First-principles data

Compound  Space group  System  Functional  Remark  Result
decomposition of SiH3CH3* to SiH2CH3* + H* over Co/Si-terminated CoSi(100) in the presence of preadsorbed atomic chlorine (8.5 atoms/nm²)  -  A = 1.17 nm²  harmonic transition-state theory on r2SCAN+rVV10//rev-vdW-DF2  the same calculation in rev-vdW-DF2 missed its lab check on clean surfaces' barriers; the surface itself rearranges; the energy of spin polarization is rev-vdW-DF2's; the slab's lower magnetic state isn't used  log10 of the forward rate constant in s⁻¹ (200 °C) 1.3; log10 of the forward rate constant in s⁻¹ (300 °C) 2.9; log10 of the forward rate constant in s⁻¹ (400 °C) 4.0; log10 of the reaction probability per collision from the gas (300 °C, if the layer doesn't block it) -9.6
cubic Mo3Si  Pm-3n  freestanding 1.12 nm (110) film, 13-atomic-layer slab, Si termination on both surfaces, 300 K, current ∥ [1-10]  DFT (r2SCAN)  not checked against measurements  ballistic conductance per width (Fermi level shifted by -0.2 eV) 5.25 G₀/nm; ballistic conductance per width (Fermi level shifted by -0.1 eV) 5.84 G₀/nm; ballistic conductance per width (Fermi level shifted by +0.1 eV) 6.01 G₀/nm; ballistic conductance per width (Fermi level shifted by +0.2 eV) 6.59 G₀/nm
GaP  -  vacant Ga site (VGa), spin-polarized, total moment 3 μB at charge state 0 and 2 μB at charge state -1  DD-r2SCAN  the spin is unsure  mass-weighted displacement ΔQ between the charge states (0/-1) 3.04 amu^½ Å; largest displacement of an atom between the charge states (0/-1) 0.24 Å
H2 on fluorinated anatase TiO2(101) (5.2 terminal and 5.2 bridging F per nm²)  -  molecular adsorbate, areal density 0.86 nm⁻²  HSE06-D3//r2SCAN+rVV10  not checked against measurements  adsorption energy (negative if bound) -0.09 eV
beta-Si3N4  -  Rh-on-Si substitution (RhSi), charge -2, spin 3/2, about Cs symmetry, nucleus: N with 3 Si at 1.71 to 1.74 Å, 4.53 Å from the atom with the most spin  hybrid DFT (HSE06)  -  isotropic ¹⁴N hyperfine coupling a 1.25 MHz; axial ¹⁴N hyperfine coupling b (A∥ = a + 2b) 0.23 MHz; quadrupole coupling eQVzz/h of ¹⁴N -2.35 MHz; field-gradient asymmetry η 0.22; net spin on the atom (in its Voronoi cell) 0.012 electrons; net s spin on the atom (in its PAW sphere) 0.001 electrons
amorphous indium gallium oxide with an atomic In:Ga ratio of 1:5  -  Ga atom (neighbours O at 1.82, 1.87 and 1.91 Å; nearest metal Ga at 2.85 Å; 2.47 Å from the defect) with the most spin in its sphere at an O vacancy holding one H (charge 0; as H on metal; the missing O was bonded to 3 Ga; nearest metals Ga at 1.9 Å, Ga at 1.9 Å, Ga at 2.5 Å, Ga at 3.3 Å and Ga at 3.5 Å)  HSE06 on r2SCAN geometries  not checked against measurements; a learned potential made the glass; this method's Ga and In couplings were 30 to 70% too small in two measured radicals; the isotropic part lacks core polarization; this form is never the stable one in HSE06  isotropic ⁶⁹Ga hyperfine coupling 2398 MHz; principal ⁶⁹Ga hyperfine value (smallest in size) 2321 MHz; principal ⁶⁹Ga hyperfine value (middle in size) 2326 MHz; principal ⁶⁹Ga hyperfine value (largest in size) 2549 MHz
(0001) face of α-quartz SiO2 bearing 9.7 geminal Si–OH per nm², after 2.8 HF per nm² were added  -  one impact of a neutral 25 eV Ar atom, incident along the normal, on a line that passes 1.49 Å from H 2.4 Å above the top and 1.65 Å from O 1.6 Å above the top, slab at 0 K, depths below the host's highest atom, negative above it  r2SCAN molecular dynamics  one trajectory, not a mean  distance from the projectile to its nearest atom (at 38.4 fs) 1.71 Å; distance from the projectile to its nearest atom (at 39.9 fs) 1.72 Å; distance from the projectile to its nearest atom (at 81.2 fs) 2.30 Å; distance from the projectile to its nearest atom (at 158.7 fs) 2.66 Å; distance from the projectile to its nearest atom (at 250.9 fs) 2.83 Å; distance from the projectile to its nearest atom (at 304.8 fs) 3.48 Å
CuCl2 (001) surface  -  top Cu atom (originally bonded to 4 Cl) carrying 2 PF3, cell area 1.67 nm²  r2SCAN+rVV10  a lower magnetic state may exist; an electron also moves, which the equation doesn't show; another spin state is close in energy; its electronic state is in doubt  Bader charge of the Cu atom 0.56 e; total Bader charge of the ligands 0.17 e; outward displacement of the Cu atom 2.84 Å; length of the Cu atom's shortest bond to the surface 2.29 Å; number of the Cu atom's remaining bonds to the surface 2